r2SCAN with spin–orbit coupling run on vanadium nickel silicide V2Ni9Si (P4/mmm) finished: mL(V) with spins along the c direction = -0.012 Bohr magnetons, orbital moment μL of V for spins parallel to the a axis = -0.011 Bohr magnetons